First-principles data

Task: estimate the rev-vdW-DF2 result for Bi₂TeSeS in #12.
Answer: enthalpy of mixing ΔH_mix from the C2/m end members Bi₂Te₂S and Bi₂Se₂S 2.567 meV/atom